Computed values

Crystal; Symmetry; Method; Energy of formation [eV per atom]; measured
CrCo2B4; #71; r2SCAN; -0.31; -
beta-PrZnPO; -; HSE06; -1.92; -
BaLa4Ag5; #123; r2SCAN; -0.25; -
Na2AuZn; #12; r2SCAN; -0.23; -
Tm4S3; Cmmm; r2SCAN; -1.89; -
realgar (As4S4); -; r2SCAN+rVV10; -0.16; formation enthalpy -31.8 kJ/mol for AsS, or -0.165 eV/atom (α, realgar, 298.15 K)
phe-BeP2N4; -; HSE06; -0.78; -
TiWO4; #141; r2SCAN+U; -2.52; -
Ca2ZnP2; #36; r2SCAN+rVV10; -1.16; -
CuInSnSe4; #82; r2SCAN; -0.50; -
Ti6Ni7Al16; Fm-3m; r2SCAN; -0.60; -
BaPr2NiO5; Immm; r2SCAN+U; -2.96; -
Pb3ZnNb2O9; Cm; r2SCAN; -2.12; -
Ta5Ga2Sn; #69; r2SCAN; -0.24; -
Ti8O2N3; #166; r2SCAN; -1.80; -
B2 ScCo; -; r2SCAN; -0.29; -
BaDy2O4; #62; PBE0; -3.43; -
Ga4GeAs2Te; #121; r2SCAN+rVV10; -0.32; -
Sc7Ru2Te2; Imm2; HSE06; -0.78; -
ScPaS4; #166; r2SCANh; -1.86; -
Y3InO6; #206; HSE06; -3.17; -
Li5NbO5; #12; r2SCAN; -2.46; -
Ti2In2N; #164; r2SCAN; -0.84; -
HfTi2Ge; Cmcm; r2SCAN; -0.50; -
MgSn2As2; #166; r2SCAN+rVV10; -0.28; -
LiHf3Si3; C2/m; r2SCAN; -0.68; -
La3Si6N11; #100; r2SCAN; -1.53; -
Al4C2SeS; #156; r2SCAN; -0.66; -
CuFe2Ti3(PO4)6; #1; r2SCAN+U; -2.52; -
LuBiTe3; R3m; HSE06+D3; -0.89; -
LiScGe2O6; #14; r2SCAN; -2.44; -
antiperovskite Sr3PbO; Pm-3m; r2SCAN; -1.67; -